Calculated properties

* trigonal Cs2LiRuI6 (P-3m1, No. 164): r2SCAN+rVV10 bulk modulus 14 GPa
* tetragonal CaCu4Sn2 (I4/mcm, No. 140): DFT-r2SCAN bulk modulus 90 GPa